Calculated properties

formula & space group & case & theory & remark & result \\
\hline
the aqueous cleavage of the Sn-O bond of Sn(OH)F2-OSn(OH)3 (a cluster model of SnO2) by HF & - & 3 further explicit waters, etchant at 1 mol/L, a path on which the metal first binds the new group & PBE0-D3(BJ)/SMD//B3LYP-D4 & this method missed its lab check; the change with temperature is unreliable; the metal has fewer neighbors than in many solids, so may react far more easily than its film; the metal may hold too few waters; ωB97M-V's barriers on metals are below measured ones; forms with a further bridge, which can be much lower, were left out & log₁₀(k_TST/s⁻¹) per bond (80 °C, [etchant] = 1 M) 4.0 \\
a 5-atom Pt cluster on bare TiC(100) & - & unreacted with the surface & DFT (PBEsol) & the same calculation in r2SCAN+rVV10 missed its lab check; a larger cell may hold a lower, longer shape & flat-lying to heaped or upright conversion energy -0.51 eV \\
cobalt aluminide (CoAl) & Pm-3m & randomly placed interstitial C atoms, 6.1 per 100 lattice sites, begun with parallel moments & DFT (PBEsol) & not fully relaxed & DOS at E_F 0.48 states/(eV atom) \\
non-crystalline In–Ga–Zn oxide with [In]:[Ga]:[Zn] = 5:1:6 & - & O atom (bonded to 4 In; 3.37 Å from the defect) at an O vacancy with one H 3.2 Å away (charge -1; as H on metal; the missing O was bonded to 1 In, 1 Ga and 1 Zn; the metals nearest to the vacant site are In at 1.7 Å, In at 2.0 Å, In at 2.3 Å, Zn at 2.3 Å and Zn at 3.7 Å) & LAK on r2SCAN geometries & such values missed their lab check; a learned potential made the glass; the structure isn't a minimum in HSE06; metals trap two of the electrons, and in HSE06 such forms are almost never as stable as charge +1 & NQCC C_Q for ¹⁷O 1.94 MHz \\